LiNbRhTl [#216]; PBEsol; single-crystal elastic constant C44 80.11 GPa; Poisson's ratio (Hill) 0.331; isotropic aggregate V_P 4.601 km s⁻¹; transverse acoustic velocity v_T in polycrystalline form 2.314 km s⁻¹; Debye temperature Θ_D from the average sound velocity 307.9 K
BaSi4O9 [#188]; rigid-ion Morse (force field); single-crystal elastic constant C44 30.09 GPa; Poisson's ratio (Hill) 0.319; isotropic aggregate V_P 7.349 km s⁻¹; transverse acoustic velocity v_T in polycrystalline form 3.790 km s⁻¹; Debye temperature Θ_D from the average sound velocity 538.3 K
FeNiCu2 [#119]; MACE-MPA-0 (machine-learned potential); single-crystal elastic constant C44 107.0 GPa; Poisson's ratio (Hill) 0.316; isotropic aggregate V_P 5.555 km s⁻¹; transverse acoustic velocity v_T in polycrystalline form 2.881 km s⁻¹; Debye temperature Θ_D from the average sound velocity 422.4 K
TaIrCo4 [#216]; PBEsol; single-crystal elastic constant C44 113.2 GPa; largest atomic spin magnetic moment 1.257 Bohr magnetons; magnetocrystalline anisotropy K per atom (K > 0 for an easy axis) 0.000 meV/atom; magnetocrystalline anisotropy energy density (positive for an easy axis) 0.000 MJ/m³; local orbital moment on the most magnetic species 0.053 Bohr magnetons; Poisson's ratio (Hill) 0.306
Fe2NiB2 [#127]; PBEsol; single-crystal elastic constant C44 202.4 GPa; Poisson's ratio (Hill) 0.285; isotropic aggregate V_P 7.411 km s⁻¹; transverse acoustic velocity v_T in polycrystalline form 4.066 km s⁻¹; Debye temperature Θ_D from the average sound velocity 667.8 K
Hf2MnCo3 [#194]; PET-OMat-S (machine-learned potential) (remark: not the ground state); single-crystal elastic constant C44 52.42 GPa; Poisson's ratio (Hill) 0.314; isotropic aggregate V_P 4.577 km s⁻¹; transverse acoustic velocity v_T in polycrystalline form 2.386 km s⁻¹; Debye temperature Θ_D from the average sound velocity 332.5 K
AgAuZnSiTe4 [#82]; AM05; single-crystal elastic constant C44 23.81 GPa; Poisson's ratio (Hill) 0.356; isotropic aggregate V_P 3.406 km s⁻¹; transverse acoustic velocity v_T in polycrystalline form 1.609 km s⁻¹; Debye temperature Θ_D from the average sound velocity 173.6 K
Ti2Se [#194], cell parameters taken from Hf2Se; PET-MAD-S 1.6 (machine-learned potential); single-crystal elastic constant C44 50.26 GPa; Poisson's ratio (Hill) 0.172; isotropic aggregate V_P 5.306 km s⁻¹; transverse acoustic velocity v_T in polycrystalline form 3.340 km s⁻¹; Debye temperature Θ_D from the average sound velocity 397.7 K
Ti3Te4 [#148]; PET-OMat-S (machine-learned potential); single-crystal elastic constant C44 13.27 GPa; Poisson's ratio (Hill) 0.303; isotropic aggregate V_P 2.932 km s⁻¹; transverse acoustic velocity v_T in polycrystalline form 1.559 km s⁻¹; Debye temperature Θ_D from the average sound velocity 169.3 K
Ni4Au3 [#139]; PET-OMat-S (machine-learned potential); single-crystal elastic constant C44 63.06 GPa; Poisson's ratio (Hill) 0.405; isotropic aggregate V_P 3.819 km s⁻¹; transverse acoustic velocity v_T in polycrystalline form 1.529 km s⁻¹; Debye temperature Θ_D from the average sound velocity 214.8 K
MnCoCd2 [P4/mmm]; PET-OMat-S (machine-learned potential); single-crystal elastic constant C44 52.14 GPa; Poisson's ratio (Hill) 0.362
Na2MgTiS4 [#121]; PET-MAD-S 1.6+D3(BJ) (machine-learned potential); single-crystal elastic constant C44 4.35 GPa; Poisson's ratio (Hill) 0.353